- Ti3Au4In [P4/mmm]: DFT-r2SCAN (ρλ)_max (worst transport axis) 15.9 ×10⁻¹⁶ Ω m², spin polarization P of the electric current -7 %